Calculated properties

* MgZnIn (space group P-6m2, No. 187), (11-20)-oriented surface, d_slab = 13.9 Å: r²SCAN average distance from each atom to its closest neighbor 2.823 Å, height difference between the highest and lowest nuclei in the film 12.29 Å, shortest interatomic contact 2.676 Å
* Hf2VS4Te2 (space group C2/m), sheet, 2 layers: LDA (remark: doubtful) electronic DOS in a window of about ±0.2 eV centered on the Fermi energy 0.552 states/eV per atom